DFT results

transition-state theory on r2SCAN+rVV10 (no better than guessing on published processes) run on clean Ru(0001) surface versus an a-HfO2 surface with 6.7 OH groups per nm², initial uptake of tricarbonyl(trimethylenemethane)ruthenium after the inhibitor acetic acid (100 Pa; a layer with a one-molecule gap in each cell wherever it stays), precursor pressure of 10 Pa (remark: this method missed its lab check on sticking probabilities; first steps on ideal surfaces, not a film's selectivity; one patch of a glass that a learned potential made; the limits are for a further step that takes 1 s or no time; this approach missed its lab check on selectivity; uptake on HfO2 may be too high; uptake on Ru(0001) is rough) finished: lower limit of log10 of the uptake-rate ratio Ru(0001)/HfO2 at 150 °C = -5.1, lower limit of log10 of the uptake-rate ratio Ru(0001)/HfO2 at 250 °C = -4.0, lower limit of log10 of the uptake-rate ratio Ru(0001)/HfO2 at 350 °C = -3.3, upper limit of log10 of the uptake rate on Ru(0001) over that on HfO2 at 150 °C = -2.3, upper limit of log10 of the uptake rate on Ru(0001) over that on HfO2 at 250 °C = -2.0, upper limit of log10 of the uptake rate on Ru(0001) over that on HfO2 at 350 °C = -1.8